Computed values

At the r2SCAN level, an oxygen–hafnium divacancy in HfSiO4 in I4_1/amd (in the q = -2 charge state) shows a Q_O (Bader, single atom at r = 5.1 Å from the defect centre) of -1.61 e. At the r²SCAN on r²SCAN+rVV10 geometries level, a surface Ru atom (bonded to 2 H and 9 Ru; level with the adsorbate-free surface's top heavy atom; one of 3 alike) beside reacted NEt3 (turned into C6H16N (with H from the slab, with no bond to the surface)) on H_fcc/Ru(0001) at θ_H = 1 (adsorbate coverage of 0.99 per nm²) (remark: other products may be lower) shows a Bader atomic charge q(Ru) in the electronic ground state of 0.09 e and a Bader charge on core-ionised Ru, counting the hole's positive charge of -0.21 e. According to r²SCAN+rVV10, the 180° domain wall on (110) in polar orthorhombic (Pca21) Hf0.5Zr0.5O2 (with the tetragonal pattern kept and the polar layers in register, cations ordered in planes that alternate along c) (remark: not checked against measurements) has a polarisation jump ΔP across the wall, oxygen not leaving its cation tetrahedron of 107.8 μC/cm² and an interfacial expansion normal to the DW of 1 pm. According to PBE0-D3(BJ), the gas-phase reaction TiEtCl3 → TiHCl3 + C2H4 (remark: not checked against measurements; the saddle lies below the separated products) has a ΔH‡ (298 K), one step of 145.5 kJ mol⁻¹ and a molar entropy of activation for one step at 298 K and 1 bar of -10 J/(mol K). At the ωB97M-V//PBE0-D3(BJ) level, the gas-phase reaction [Y(OiPr)3]2 → 2 Y(OiPr)3 (remark: not checked against measurements) shows an enthalpy change of dissociation at 298 K of 287.9 kJ mol⁻¹, a reaction Gibbs free energy at 298 K and 1 bar of 208 kJ mol⁻¹, a reaction Gibbs free energy at 500 K and 1 bar of 152 kJ mol⁻¹ and a reaction Gibbs free energy at 700 K and 1 bar of 96 kJ mol⁻¹. According to CCSD(T) with measured sublimation enthalpies and rev-vdW-DF2's formation energy of the solid, the reaction Ru(C6H6)(chd)(g) + 1/2 Si2H6(g) → RuSi(s) + 2 C6H6(g) + 5/2 H2(g) (chd: 1,3-cyclohexadiene) has a reaction enthalpy at 298 K of -2.39 eV. According to HSE06, B substituting for Si next to B substituting for Si in quartz (SiO2) in P3_221 (charge -1, spin 1/2, about C1 symmetry, nucleus: Si with 4 O at 1.59 to 1.63 Å, 3.42 Å from the atom with the most spin) (remark: the isotropic part lacks core polarization) has a smallest-magnitude principal value of the ²⁹Si hyperfine tensor of 1.86 MHz, a median-magnitude eigenvalue of A(²⁹Si) of 2.77 MHz and a ²⁹Si HF tensor principal value Aii (largest in magnitude) of 3.21 MHz. According to B2GP-PLYP-D3(BJ)//ωB97X-D3(BJ), gaseous PtMe2(cod) (name: (1,5-cyclooctadiene)dimethylplatinum) (remark: not checked against measurements) has a vertical ionization potential of 7.98 eV and an adiabatic ionisation energy of 7.67 eV. At the r2SCAN level, Pb substituting for Hf in hafnium zirconium oxide HfZrO4 in P-1 (alloy with an ordered atomic arrangement) (remark: this charge state isn't settled) shows a Bader charge of the Pb atom in charge state +2 of 2.20 e. At the RPBE level, Ti substituting for Si at the metastable form of the coincidence interface of C54 TiSi2(001) with N-terminated TiN(111) (area per antisite 1.38 nm², commensurate at 7:19 surface cells, twist angle of 4.2°, in-plane strains of -3.1% and -3.6% in TiN, lattice axes labelled a < b < c) (remark: the same calculation in r2SCAN missed its lab check; an idealized interface, with no sites tried inside the TiN; the clean interface may be only metastable; the fracture surfaces are metastable; the host has moments that may be an artifact; the conductor would break within itself first) shows a Rice–Wang change in the work of separation per antisite atom on the TiN fracture surface (negative if embrittling) of -1.74 eV. According to DD-PBE0, H interstitial in amorphous In-Ga-O (In:Ga = 2:1) (remark: a learned potential made the glass; not checked against measurements; some of its traps are shallow in r2SCAN, and may ionise in a larger cell) has a spread (σ) between samples of the ε(+1/-1) level, each charge at its own most stable site of 0.15 eV. According to rev-vdW-DF2, adsorbed Cl atom on O-precovered Ir(111), O precoverage 9.7 × 10¹⁴ cm⁻² (lateral cell area: 1.03 nm²) (remark: the layer rearranges into a higher form than its reference, and a lower one may exist; the search may have missed a lower arrangement of the layer) has a nearest surface Ir distance from adsorbate Cl of 2.31 Å.